First-principles data

Formula & Symmetry & Case & Theory & Remark & Result \\
\hline
KTiS2 & R3m & - & HSE & doubtful: it includes the strain energy of another functional's geometry & formation enthalpy -1.43 eV atom⁻¹ \\
MnFe6Ga & P-6m2 & neutral Fe monovacancy (V_Fe) (site 1 of 2), 24-atom cell & PBEsol+DMFT & - & long-time d-shell moment in the paramagnet (maximum over sites) 1.234 μB; maximum short-time (τ = 0) d-shell moment 2.501 μB \\